| compound | space group | system | method | remark | result |
|---|---|---|---|---|---|
| Tl₂PdBr₄Cl₂ | I4/mmm | - | PET-MAD-S 1.6 (machine-learned potential) | - | Debye temperature from elastic constants 131.6 K |
| Cu₂RuO₅ | C2/m | neutral copper-on-ruthenium antisite defect, 32-atom cell | DFT (PBEsol) | - | electronic density of states near the Fermi level (within about 0.4 eV) 0.614 states/eV per atom |
| Al₂Ga₂N₃P | R3m | substitutional germanium on the aluminum site (3-fold site), 1 in 8 | r2SCAN meta-GGA | - | unit cell dimension a 3.307 Å; c-axis lattice parameter 32.98 Å; average of the 3 shortest interatomic distances from the doping site 2.079 Å; relative variation of the volume per atom 1.386 % |
| CrLi₅Cl₈ | Cmmm | neutral chlorine vacancy (next to 5 Li), 28-atom cell, from the pure elements | r2SCAN meta-GGA | - | formation energy E_f 3.0 eV |
| Bi₂AsS₂ (010) surface | C2/m | 4.0 Å film | HSE06 hybrid DFT | - | calculated direct band gap 1.620 eV |
| CuH₆N₂Br | C2/c | substitutional arsenic on the nitrogen site, 1 in 12 | r2SCAN0 | - | calculated maximum bandgap in the neighbourhood of the Fermi energy 4.437 eV; calculated E_LUMO − E_HOMO 4.437 eV |
| Ga₂PdY₂ | C2/m | substitutional zinc on the gallium site (4-fold site), 12.5% Zn | r2SCAN meta-GGA | - | electronic density of states near the Fermi level (within about 0.4 eV) 0.655 states/eV per atom |
| Fe₂CaSiP (100) surface | I4mm | 3.9 Å film | HSE06 hybrid DFT | doubtful | electron affinity 3.6 eV |
| HfAg₂Cs₂Se₄ | C222 | neutral hafnium vacancy, 36-atom cell, from the pure elements | DFT (PBEsol) | - | formation energy E_f 6.5 eV |
| Ti2CrCN2 | I4mm | neutral N vacancy (next to 1 Cr and 5 Ti), 30-atom cell | r2SCAN meta-GGA | not the ground state | electronic density of states near the Fermi level (within about 0.4 eV) 0.256 states/eV per atom; near-EF spin polarization -12.51 %; net spin magnetisation per cell 12.15 μB; highest spin moment of any atom 2.372 μB |
| ZnNiCoTi | F4̄3m | - | HSEsol | - | electronic density of states near the Fermi level (within about 0.4 eV) 0.575 states/eV per atom |
| BiTeS (010) surface | C2/m | 6.4 Å film | HSE06 hybrid DFT | doubtful: it includes the strain energy of another functional's geometry | surface formation energy 0.4 J/m² |